Calculated properties

Task: estimate the DFT-PBEsol result for orthorhombic Pd3Co2 (space group Cmmm) (spiral magnetic structure, 120° turn angle).
Answer: nearest-neighbor distance averaged over all atoms 2.472 Å

Q: What does DFT (r2SCAN) give for orthorhombic CrPt (space group Pmma) (-3% (001) biaxial strain, out-of-plane dimension fixed)?
A: The nearest-neighbor distance averaged over all atoms is 2.625 Å, the minimum first-shell distance around Pt is 2.625 Å and the longest Pt–neighbour distance in the first coordination sphere is 2.749 Å.

Q: What does DFT (r2SCAN) give for orthorhombic Ba2MnSe4 (space group Fmmm) (uniaxially strained by -3% along [100], zero transverse strain) (remark: not the ground state)?
A: The nearest-neighbor distance averaged over all atoms is 2.698 Å, the minimum first-shell distance around Mn is 2.406 Å and the longest Mn–neighbour distance in the first coordination sphere is 2.582 Å.

Q: What does r2SCAN+rVV10 give for monoclinic Nb2SnReSe8 (space group Cm) (uniaxially strained by +2.25% along [010], zero transverse strain)?
A: The nearest-neighbor distance averaged over all atoms is 2.584 Å, the minimum first-shell distance around Se is 2.503 Å and the longest Se–neighbour distance in the first coordination sphere is 2.747 Å.

Q: What does DFT (r2SCAN) give for a two-dimensional crystal of AlSe (aluminum monoselenide) (isotropic in-plane strain of -2%)?
A: The nearest-neighbor distance averaged over all atoms is 2.427 Å, the thickness between the outermost atoms is 4.930 Å, the minimum first-shell distance around Se is 2.427 Å and the longest Se–neighbour distance in the first coordination sphere is 2.427 Å.

Task: estimate the DFT (r2SCAN) result for alpha-Ga4GeO8 (uniaxially strained by +3% along [010], zero transverse strain).
Answer: nearest-neighbor distance averaged over all atoms 1.870 Å, minimum first-shell distance around O 1.843 Å and longest O–neighbour distance in the first coordination sphere 2.081 Å

Task: estimate the DFT (r2SCAN) result for trigonal ScBiGa2O6 (space group P-3) (fixed YScGa2O6 cell).
Answer: nearest-neighbor distance averaged over all atoms 1.969 Å and average distance from the Bi site to the atoms in its nearest-neighbour shell 2.372 Å

Q: What does DFT (r2SCAN) give for rhombohedral Ta3Ru4Zn (space group R-3m) (fixed V3Ru4Zn cell)?
A: The nearest-neighbor distance averaged over all atoms is 2.545 Å and the average distance from the Ta site to the atoms in its nearest-neighbour shell is 2.716 Å.

Q: What does DFT-PBEsol give for Rh2Cu7 (space group Fmmm) (on the lattice of Rh2Pt7)?
A: The nearest-neighbor distance averaged over all atoms is 2.720 Å and the mean Cu-site bond distance (CN = 12) is 2.753 Å.

Task: estimate the DFT (r2SCAN) result for orthorhombic Zr2Si3Ge (space group Amm2) (fixed W2Si3Ge cell).
Answer: nearest-neighbor distance averaged over all atoms 2.548 Å and mean Zr-site bond distance (CN = 10) 2.691 Å

Q: What does DFT (r2SCAN) give for monoclinic Tl6Fe2O5 (space group Cm) (fixed K6Fe2O5 cell)?
A: The nearest-neighbor distance averaged over all atoms is 2.184 Å and the average distance from the Tl site to the atoms in its nearest-neighbour shell is 2.784 Å.

Q: What does DFT (r2SCAN) give for orthorhombic In2Ga2PAsSb2 (space group Amm2) (fixed Al2In2PAsSb2 cell)?
A: The nearest-neighbor distance averaged over all atoms is 2.552 Å and the mean Ga-site bond distance (CN = 4) is 2.567 Å.

Q: What does r2SCAN+D3(BJ) give for orthorhombic ZrNb2WSe8 (space group Pmm2) (fixed VNb2WSe8 cell)?
A: The nearest-neighbor distance averaged over all atoms is 2.566 Å and the mean Zr-site bond distance (CN = 6) is 2.640 Å.

Q: What does DFT (r2SCAN) give for CdS (space group P3m1) (on the lattice of HgS)?
A: The nearest-neighbor distance averaged over all atoms is 2.567 Å and the mean Cd-site bond distance (CN = 4) is 2.567 Å.

Task: estimate the DFT (r2SCAN) result for orthorhombic Ag2Sn (space group Cmcm) (fixed Ag2Al cell).
Answer: nearest-neighbor distance averaged over all atoms 2.782 Å and mean Sn-site bond distance (CN = 12) 2.874 Å

Task: estimate the DFT-PBEsol result for tetragonal Nb2CoIrNi8 (space group P-4m2) (uniaxially strained by +1.6% along [100], zero transverse strain).
Answer: nearest-neighbor distance averaged over all atoms 2.442 Å, minimum first-shell distance around Nb 2.711 Å and longest Nb–neighbour distance in the first coordination sphere 2.879 Å

Task: estimate the DFT-PBEsol result for monoclinic Ru7Ni (space group P2/m) (fixed Fe7Ni cell).
Answer: nearest-neighbor distance averaged over all atoms 2.333 Å and mean Ru-site bond distance (CN = 8) 2.438 Å

Task: estimate the hybrid DFT (HSE06) result for monoclinic Si3C4 (space group C2/m) (+4.5% [100]/[010] shear strain).
Answer: nearest-neighbor distance averaged over all atoms 1.695 Å, minimum first-shell distance around C 1.560 Å and longest C–neighbour distance in the first coordination sphere 1.919 Å

Task: estimate the HSE06+D3 result for rhombohedral LaH2Br (space group R-3m) (+2.25% [11-20]/[0001] shear strain).
Answer: nearest-neighbor distance averaged over all atoms 2.523 Å, minimum first-shell distance around H 2.334 Å and longest H–neighbour distance in the first coordination sphere 2.694 Å

Task: estimate the r2SCAN+rVV10 result for orthorhombic WTe3 (space group Cmcm) (fixed NbTe3 cell).
Answer: nearest-neighbor distance averaged over all atoms 2.809 Å and mean W-site bond distance (CN = 8) 2.861 Å

Q: What does DFT (r2SCAN) give for orthorhombic Ag2In2GaSn3 (space group C222) (+2% (100) biaxial strain, out-of-plane dimension fixed) (remark: doubtful: the k-mesh, or the interpolation on it, may be too coarse)?
A: The nearest-neighbor distance averaged over all atoms is 3.089 Å, the minimum first-shell distance around Ga is 3.088 Å and the longest Ga–neighbour distance in the first coordination sphere is 3.446 Å.

Task: estimate the DFT (r2SCAN) result for tetragonal Fe2NiB (space group I-4) (uniaxially strained by +1% along [001], zero transverse strain).
Answer: nearest-neighbor distance averaged over all atoms 2.133 Å, minimum first-shell distance around B 2.118 Å and longest B–neighbour distance in the first coordination sphere 2.242 Å

Q: What does DFT (r2SCAN) give for A15 V3Pd (space group Pm-3n) (+3.6% shear strain between [110] and [001])?
A: The nearest-neighbor distance averaged over all atoms is 2.457 Å, the minimum first-shell distance around V is 2.391 Å and the longest V–neighbour distance in the first coordination sphere is 2.992 Å.

Q: What does r2SCAN+D3(BJ) give for trigonal BiS (bismuth monosulfide) (space group P-3m1) (+1.2% [1-100]/[0001] shear strain)?
A: The nearest-neighbor distance averaged over all atoms is 2.818 Å, the minimum first-shell distance around Bi is 2.730 Å and the longest Bi–neighbour distance in the first coordination sphere is 2.999 Å.

Task: estimate the DFT (r2SCAN) result for Ni3CuAl6 (space group P3m1) (+2.25% shear strain between [1-100] and [0001]).
Answer: nearest-neighbor distance averaged over all atoms 2.408 Å, minimum first-shell distance around Cu 2.478 Å and longest Cu–neighbour distance in the first coordination sphere 2.738 Å

Q: What does hybrid DFT (HSE06) give for tetragonal CdPb4S5 (space group I4/mmm) (uniaxially strained by +2% along [100], zero transverse strain)?
A: The nearest-neighbor distance averaged over all atoms is 2.710 Å, the minimum first-shell distance around S is 2.584 Å and the longest S–neighbour distance in the first coordination sphere is 3.317 Å.

Task: estimate the DFT (r2SCAN) result for hexagonal KSnAs (space group P6_3mc) (+2% (10-10) biaxial strain, out-of-plane dimension fixed).
Answer: nearest-neighbor distance averaged over all atoms 2.939 Å, minimum first-shell distance around Sn 2.736 Å and longest Sn–neighbour distance in the first coordination sphere 2.756 Å

Task: estimate the r2SCAN+D3(BJ) result for monoclinic W4S3Se5 (space group Pm) (+1.6% (001) biaxial strain, out-of-plane dimension fixed).
Answer: nearest-neighbor distance averaged over all atoms 2.470 Å, minimum first-shell distance around Se 2.533 Å and longest Se–neighbour distance in the first coordination sphere 2.545 Å

Task: estimate the DFT (r2SCAN) result for hexagonal Au5In (space group P-62m).
Answer: nearest-neighbor distance averaged over all atoms 2.925 Å, a-axis length 5.071 Å, c lattice constant 4.874 Å and mean In-site bond distance (CN = 12) 2.946 Å

Q: What does DFT-PBEsol give for Fe2Pt2CoNi2 (space group C2/m) (on the lattice of Fe2Pt2PdNi2)?
A: The nearest-neighbor distance averaged over all atoms is 2.559 Å and the mean Co-site bond distance (CN = 12) is 2.603 Å.

Q: What does DFT (r2SCAN) give for Hf3NbO8 (space group Cmmm) (+4.5% uniaxial strain along [010], other dimensions held)?
A: The nearest-neighbor distance averaged over all atoms is 2.209 Å, the minimum first-shell distance around Nb is 2.204 Å and the longest Nb–neighbour distance in the first coordination sphere is 2.209 Å.

Task: estimate the DFT-PBEsol result for orthorhombic Y2FeC (space group Immm) (+1% (001) biaxial strain, out-of-plane dimension fixed).
Answer: nearest-neighbor distance averaged over all atoms 2.123 Å, minimum first-shell distance around Fe 1.834 Å and longest Fe–neighbour distance in the first coordination sphere 1.834 Å